DFT results

According to r2SCAN, a neutral vacant oxygen site (Va<sub>O</sub>) in Ag<sub>2</sub>OF<sub>2</sub> (C2/m, monoclinic) (under oxygen-rich conditions) has a formation energy before relaxation of 1.97 eV and a change in net magnetisation of 0.0 Bohr magnetons.

According to r2SCAN with HSE06 band edges, lithium at the strontium position (Li<sub>Sr</sub>) in Sr<sub>2</sub>ScGaO<sub>5</sub> (Ima2, orthorhombic) (remark: further charges may be stable) has a number of unpaired electrons per defect of charge 0 of 1 and a number of unpaired electrons per defect of charge -1 of 0.00.

According to r2SCAN+rVV10, MnHfTe<sub>4</sub> (P2/m, monoclinic) has an exfoliation energy of 20.2 meV/Å^2, an exfoliation energy E<sub>exf</sub> of 90 meV/atom, a monolayer DOS at E<sub>F</sub> of 0.44 per eV per atom, a work function W of the 2D sheet of 5.11 eV and a net moment μ<sub>net</sub> of the free-standing layer of 3.25 μB per formula unit.

According to HSE06, La on Sr's site in Sr2MgAs2 (Cmc21) (site 4a at 0 0.04 0) (remark: further charges may be stable) has a (0/+) CTL above the VBM of 1.82 eV and a (0/+) CTL below the CBM of 0.03 eV.

According to r2SCAN with HSE06 band edges, interstitial O in PbZrO3 (Pbam) (in the growth that favours it most) (remark: From another starting structure this defect rearranged the whole cell, so a lower form exists, its energies are upper limits, and its levels may be wrong) has a formation energy with the Fermi level at midgap of 0.70 eV.

According to r2SCAN+rVV10 with HSE06 band edges, oxygen at the arsenic position (O<sub>As</sub>) in CdAlAsSe (R3m, rhombohedral) (growth conditions giving the lowest defect formation energy) has a formation energy with the Fermi level at midgap of 3.21 eV.

At the HSE06 level, P on C's site next to Si on C's site in C (Fd-3m) shows a binding energy of the complex for p-type limit, E<sub>F</sub> = E<sub>v</sub> (energy cost of separating the pair) of -1.85 eV, a binding energy of the complex for E<sub>F</sub> = E<sub>v</sub> + E<sub>g</sub>/2 (energy cost of separating the pair) of -1.85 eV and a binding energy of the complex for neutral pair from neutral constituents (energy cost of separating the pair) of -1.74 eV.

At the r2SCAN+rVV10 with HSE06 band edges level, lithium at the lead position (Li<sub>Pb</sub>) in β-plumbous oxide (remark: further charges may be stable) shows a number of unpaired electrons per defect of charge 0 of 1 and a number of unpaired electrons per defect of charge -1 of 0.00.

At the r2SCAN+rVV10 with HSE06 band edges level, S vacancy in Bi3SbS6 (P21/m) (site 2e at 0.75 0.25 0.2, in the growth that favours it most) (remark: further charges may be stable) shows a formation energy with the Fermi level at midgap of 0.15 eV.

At the r2SCAN level, the (001) facet of ortho-II YBCO6.5 (2 Cu termination above 4 O) shows a vacuum work function of 5.70 eV.

At the HSE06 level, a vacancy–aluminum defect pair (Va<sub>Se</sub>–Al<sub>Zn</sub>) in sphalerite zinc monoselenide shows a net spin magnetic moment m<sub>s</sub> at defect charge +3 of 0 Bohr magnetons and a net spin magnetic moment m<sub>s</sub> at defect charge +1 of 0 Bohr magnetons.

At the DD-RSH-CAM level, magnesium at the terbium position (Mg<sub>Tb</sub>) in Tb<sub>2</sub>Ti<sub>2</sub>O<sub>5</sub>S<sub>2</sub> (I4/mmm, tetragonal) (remark: further charges may be stable; 4f levels left out) shows a (-/0) CTL above the VBM of 0.26 eV and a (-/0) CTL below the CBM of 2.35 eV.

At the r2SCAN with HSE06 band edges level, interstitial Ti in rutile SnO2 (P42/mnm) (remark: further charges may be stable) shows a number of unpaired electrons per defect of charge +4 of 0.00 and a number of unpaired electrons per defect of charge +3 of 1.

According to r2SCAN, a neutral vacant magnesium site (Va<sub>Mg</sub>) in MgGeTeO<sub>6</sub> (P-31c, trigonal) (under magnesium-rich conditions) has a formation energy before relaxation of 11.56 eV and a change in net magnetisation of 2 Bohr magnetons.

According to HSE06, interstitial chromium diffusion in bulk 2H-moly disulfide (q=+1, unpaired electrons: 5) has a barrier to migration along the (0 0 1) plane of 0.56 eV.

According to HSE06, a lithium–lithium defect pair (Li<sub>i</sub>–Li<sub>Ga</sub>) in wurtzite gallium mononitride has a (0/+) CTL above the VBM of 0.22 eV, a (0/+) CTL below the CBM of 2.97 eV, a (-/0) CTL above the VBM of 0.58 eV and a (-/0) CTL below the CBM of 2.61 eV.

According to r2SCAN, the (110) surface of K2HgO2 (I4/mmm) (ending in K2HgO2 over K2HgO2) has a calculated E<sub>gap</sub> at the surface of 2.49 eV.

According to r2SCAN+rVV10, the (10-1) facet of Ba<sub>2</sub>VSe<sub>4</sub> (P2<sub>1</sub>/m, monoclinic) (Ba termination above Se) has a vacuum work function of 3.23 eV.

According to r2SCAN, the (010) surface of BeAlSiO4(OH) (P21/c) (ending in BeOH over O, from the bulk band edges) has an E<sub>vac</sub> − E<sub>VBM</sub> of 7.35 eV.

According to r2SCAN+rVV10, the (010) surface of Rb2AgAsS4 (P-1) (ending in Rb over S, from the bulk band edges) has an electron affinity of 2.26 eV.

At the r2SCAN level, the (001) facet of monoclinic LaPt<sub>2</sub>Ge<sub>2</sub> (P2<sub>1</sub>/c, monoclinic) (Ge termination above LaPtGe) shows a perpendicular relaxation of the outermost germanium atoms away from the slab's central plane of -0.01 Å.

According to r2SCAN with HSE06 band edges, a native oxygen interstitial (O<sub>i</sub>) in gallium orthovanadate (C2/m, monoclinic) (growth conditions giving the lowest defect formation energy) has a ΔE<sub>f</sub>(q = +2) with the Fermi energy at the VBM of 0.17 eV, a ΔE<sub>f</sub>(q = +1) with the Fermi energy at the VBM of 1.15 eV, a ΔE<sub>f</sub>(q = 0) with the Fermi energy at the VBM of 2.75 eV and a ΔE<sub>f</sub>(q = -2) with the Fermi energy at the VBM of 6.64 eV.

According to HSE06, a vacancy–silicon defect pair (Va<sub>Ga</sub>–Si<sub>Ga</sub>) in indium gallium zinc oxide (P2/m, monoclinic) (alloy in an ordered configuration) (remark: Si_Ga–v_Ga can rearrange into a lower defect; the host may rearrange around v_Ga(0); v_Ga can rearrange into a lower defect) has a binding energy of the complex for E<sub>F</sub> = E<sub>v</sub> + E<sub>g</sub>/2 (energy cost of separating the pair) of 0.98 eV and a binding energy of the complex for neutral pair from neutral constituents (energy cost of separating the pair) of 2.14 eV.

According to r2SCAN+rVV10, the (100) facet of RbGdTe<sub>4</sub> (P4/nbm, tetragonal) (2 Te termination above RbGd) has a local magnetic moment of the topmost Gd atoms of 7.06 Bohr magnetons.

According to r2SCAN, a germanium–fluorine defect pair (Ge<sub>Y</sub>–F<sub>O</sub>) in C-type yttrium sesquioxide has a relative energy of the most stable configuration found at 4.97 Å separation (q = +2, closest pair set to zero) of 0.56 eV and a relative energy of the most stable configuration found at 5.23 Å separation (q = +2, closest pair set to zero) of 0.36 eV.

According to r2SCAN with HSE06 band edges, chlorine at the oxygen position (Cl<sub>O</sub>) in BaAu<sub>2</sub>O<sub>4</sub> (I4<sub>1</sub>/a, tetragonal) (in equilibrium with the competing phases the host would decompose into) (remark: further charges may be stable) has a formation energy with the Fermi level at midgap of 2.89 eV.

According to r2SCAN+rVV10 with HSE06 band edges, Al on Si's site in SiSe2 (I-42d) (in the growth that favours it most) (remark: further charges may be stable) has a formation energy with the Fermi level at midgap of -0.15 eV.

At the r2SCAN level, S in dilute solid solution in τ4-FeAl<sub>3</sub>Si<sub>2</sub> (Pbcn, orthorhombic) (remark: it replaces Si; with a chemical potential of 0.0 eV for the replaced atom) shows a solution energy relative to the elemental solute of 0.03 eV.

According to r2SCAN+rVV10, the (100) surface of SeO2 (P42/mbc) (ending in O over SeO2, from the bulk band edges) has an electron affinity of 4.48 eV.

According to r2SCAN+rVV10 with HSE06 band edges, antimony at the tellurium position (Sb<sub>Te</sub>) in indium(II) telluride (R-3m, rhombohedral) has a (-/0) CTL above the VBM of 0.03 eV and a (-/0) CTL below the CBM of 0.93 eV.

According to r2SCAN+rVV10 with HSE06 band edges, vanadium at the aluminum position in Ba<sub>2</sub>CaAl<sub>2</sub>P<sub>4</sub> (C2/m, monoclinic) has a (+/2+) CTL above the VBM of 0.00 eV, a (+/2+) CTL below the CBM of 1.01 eV, a (0/+) CTL above the VBM of 0.36 eV and a (0/+) CTL below the CBM of 0.65 eV.

At the r2SCAN with HSE06 band edges level, zirconium at the lanthanum position (Zr<sub>La</sub>) in La<sub>3</sub>AlO<sub>6</sub> (Cmc2<sub>1</sub>, orthorhombic) (at (0.19, 0.39, 0.04) on the 8b Wyckoff position) shows a number of unpaired electrons per defect of charge +1 of 0.00, a number of unpaired electrons per defect of charge 0 of 1 and a number of unpaired electrons per defect of charge -1 of 0.00.